First-principles data

Rh [Fm3̄m], O atoms dispersed at random in the lattice interstices, defect-to-lattice-site ratio 12.0:100, frozen ions, orientationally averaged by LDA + Kubo-Greenwood on PBEsol geometries (remark: not checked against measurements) → electrical resistivity in the T → 0 limit 43.9 uOhm cm, ρ_res/c (c = defect concentration) 3.7 μΩ cm per % of sites
TaSi2 [P6222], randomly placed Ta vacancies, 3.2 per 100 lattice sites, or 10% of the Ta sites, atoms at rest, averaged over directions by LDA + Kubo-Greenwood on PBEsol geometries (remark: not checked against measurements) → electrical resistivity in the T → 0 limit 145 uOhm cm, ρ_res/c (c = defect concentration) 46 μΩ cm per % of sites
TiSi₂ [Fddd], random distribution of Ge on the Si sublattice, mean over directions with stationary atoms, defect-to-lattice-site ratio 6.2:100, or 9% of the silicon positions by r²SCAN + Kubo-Greenwood on PBEsol geometries (remark: not checked against measurements; the extrapolation to zero broadening is over 20% unsure; unreliable and perhaps mostly an artifact, as the method gives even the perfect crystal a sizable resistivity) → electrical resistivity in the T → 0 limit 3.1 uOhm cm, ρ_res/c (c = defect concentration) 0.50 μΩ cm per % of sites
NbSi₂ [P6₂22], randomly distributed Nb vacancies, mean over directions with stationary atoms, defect-to-lattice-site ratio 12.2:100, or 37% of the niobium positions by r²SCAN + Kubo-Greenwood on PBEsol geometries (remark: not checked against measurements) → electrical resistivity in the T → 0 limit 207 uOhm cm, ρ_res/c (c = defect concentration) 17 μΩ cm per % of sites
Ti [P63/mmc], randomly placed Si atoms on Ti sites, 3.1 per 100 lattice sites, atoms at rest, averaged over directions by r²SCAN + Kubo-Greenwood on PBEsol geometries (remark: not checked against measurements) → electrical resistivity in the T → 0 limit 66.7 uOhm cm, ρ_res/c (c = defect concentration) 21 μΩ cm per % of sites
NiSi [Pnma], N atoms dispersed at random in the lattice interstices, defect-to-lattice-site ratio 6.2:100, frozen ions, orientationally averaged by r²SCAN + Kubo-Greenwood on PBEsol geometries (remark: not checked against measurements; a cell changed shape, which a film might not allow) → electrical resistivity in the T → 0 limit 127 uOhm cm, ρ_res/c (c = defect concentration) 20 μΩ cm per % of sites
MoSi₂ [I4/mmm], random distribution of P on the Si sublattice, mean over directions with stationary atoms, defect-to-lattice-site ratio 12.2:100, or 18% of the silicon positions by r²SCAN + Kubo-Greenwood on PBEsol geometries (remark: not checked against measurements; over 15% unsure, as the sampled cells differ; the extrapolation to zero broadening is over 20% unsure; the host has few or slow carriers, so it may be off severalfold) → electrical resistivity in the T → 0 limit 29.6 uOhm cm, ρ_res/c (c = defect concentration) 2.4 μΩ cm per % of sites
Al₅W [P6₃22], random distribution of Al on the W sublattice, mean over directions with stationary atoms, defect-to-lattice-site ratio 6.2:100, or 38% of the tungsten positions by r²SCAN + Kubo-Greenwood on PBEsol geometries (remark: not checked against measurements) → electrical resistivity in the T → 0 limit 93.8 uOhm cm, ρ_res/c (c = defect concentration) 15 μΩ cm per % of sites
TaC [Fm3̄m], random distribution of Cl on the C sublattice, mean over directions with stationary atoms, defect-to-lattice-site ratio 12.0:100, or 24% of the carbon positions by PBEsol + Kubo-Greenwood (remark: not checked against measurements; the lattice partly rebuilt itself on relaxing; a cell changed shape, which a film might not allow; not fully relaxed) → electrical resistivity in the T → 0 limit 142 uOhm cm, ρ_res/c (c = defect concentration) 12 μΩ cm per % of sites
amorphous W72Si18N10, melt-quenched, atoms at rest by r²SCAN + Kubo-Greenwood on PBEsol geometries (remark: this method missed its lab check on glasses; a learned potential made the glass) → residual (temperature-independent) part of the resistivity 164 uOhm cm